PBEsol+U gives a lead-for-yttrium substitution in delafossite CuYO2 (R-3m, No. 166) (1 in every 7 substituted) a total spin moment per cell of 1 Bohr magnetons and a largest on-site spin moment of 0.127 Bohr magnetons.